Computed values

Cu diffusion along the coincidence interface of Ru(0001) with O-terminated α-quartz SiO2(0001), matched at 13:4 surface cells, rotated by 13.9°, SiO2 strained by -0.9% and -0.9%
functional: RPBE
remark: the same calculation in r2SCAN missed its lab check; an idealized interface
Cu_Ru–V_Ru pair migration barrier along [2-1-10]: 2.49 eV
Cu_Ru–V_Ru pair migration barrier along [01-10]: 2.49 eV
Cu interstitial/interstitialcy migration energy, [2-1-10] direction: 0.79 eV
Cu interstitial/interstitialcy migration energy, [01-10] direction: 0.79 eV